PBEsol at r2SCAN's lattice predicts that F_{O}-v_{O} in hafnon (hafnium silicate) (charge -1, Cs symmetry) has a length of the shortest F–Hf bond at the defect center of 2.072 Å.

r2SCAN+rVV10 predicts that an F atom (bonded to Hf of the surface; accepting an H bond from N; one of 2 alike) of reacted ClF3 (split into ClF (with no bond to the surface) and 2 × F (on Hf)) on aminated monoclinic HfO2(001), with 3.8 bridging NH2 and 3.8 bridging OH per nm² (coverage 0.95 per nm²) (remark: the surface is metastable, as it has a lower form; other products may be lower) has a F(adsorbate)-Hf(surface) bond distance of 2.01 Å, a d(H···A) of the H-bond accepted from N of 1.85 Å and a z − z(top heavy atom of the adsorbate-free surface) of 0.6 Å.